Calculated properties

Calculations on Ba$_2$Mg$_3$ZnGe$_4$ [P$\bar{4}$m2] with r2SCAN meta-GGA yield a wavelength at the reflectance minimum of 700 nm and a reflectance at the dip of 37 %.
Calculations on Ra$_2$AmOsO$_6$ [Fm$\bar{3}$m] with r2SCAN meta-GGA yield an ε$_1$ at 633 nm of 3.2 and an imaginary permittivity ε″ at 633 nm of 1.8.
Calculations on ScMgAgSn [Pmmm] with r2SCAN meta-GGA (remark: metallic, and in good metals electrons carry most of the heat) yield a Pugh's ratio B/G of 1.91, a speed of longitudinal sound waves of 4.52 km s⁻¹, a shear-wave speed c$_s$ of 2.51 km s⁻¹, a Debye sound velocity v$_D$ of 2.79 km s⁻¹, a Debye temperature T$_D$ of 303 K and a minimum lattice thermal conductivity κ$_{min}$ of 0.71 W/m-K.
With r2SCAN meta-GGA, we obtain for EuTc(PO$_4$)$_2$ [C2/m] an EFG tensor eigenvalue V$_{zz}$ for Eu of -16.9 ×10²¹ V/m², an EFG asymmetry parameter η at the Eu site of 0.68, a size of the Eu NMR quadrupolar coupling C$_Q$ of 370 MHz, a highest nuclear quadrupole resonance frequency of europium of 103 MHz, an EFG tensor eigenvalue V$_{zz}$ for Tc of -5.44 ×10²¹ V/m² and an EFG asymmetry parameter η at the Tc site of 0.05.